Computed values

Compound	Symmetry	Case	Functional	Remark	Result
Sc5SiTe4	I4/m	-	DFT-HSE06	-	electronic DOS in a window of about ±0.2 eV centered on the Fermi energy 0.503 states/eV per atom
(001) Rh$_4$YGe$_2$ surface	P4$_2$/mnm	9.6 Å thick layer	DFT-r2SCAN	-	electronic DOS in a window of about ±0.2 eV centered on the Fermi energy 0.886 states/eV per atom
IrZr	Cmcm	-	vdW-DF3-opt2	-	electronic DOS in a window of about ±0.2 eV centered on the Fermi energy 0.387 states/eV per atom
(11$\bar{2}$0) CuNi$_2$Y surface	R$\bar{3}$m	8.1 Å thick layer	SOGGA	-	electronic DOS in a window of about ±0.2 eV centered on the Fermi energy 0.639 states/eV per atom
(101) ZnIr$_2$Sc$_3$ surface	P4/mmm	6.1 Å thick layer	DFT-r2SCAN	doubtful	electronic DOS in a window of about ±0.2 eV centered on the Fermi energy 0.939 states/eV per atom
(0001) Co$_2$Fe$_7$ surface	P$\bar{3}$m1	21.8 Å thick layer	DFT-HSE06	doubtful: the cells may be in different spin or electronic states, so their differences needn't come from the stated change	electronic DOS in a window of about ±0.2 eV centered on the Fermi energy 0.248 states/eV per atom; spin polarisation of the electronic states near the Fermi level -28.66 %; largest single-site spin moment (m$_{max}$) 3.166 μ_B
(11$\bar{2}$0) Ti$_2$Hf$_2$C$_3$N surface	R$\bar{3}$m	7.9 Å thick layer	DFT-PBEsol	-	electronic DOS in a window of about ±0.2 eV centered on the Fermi energy 0.303 states/eV per atom
La3CoAl3Sn2	P-62m	-	HSE12s	-	electronic DOS in a window of about ±0.2 eV centered on the Fermi energy 0.237 states/eV per atom